Calculated properties

- monoclinic La₄SnPTe₂ (P2/m), neutral P antisite on the Te site (P_Te) (site 2 of 2), supercell size: 32 atoms, reference: pure elements: r²SCAN+SOC (remark: doubtful: it includes the strain energy of another functional's geometry) E_form 0.35 eV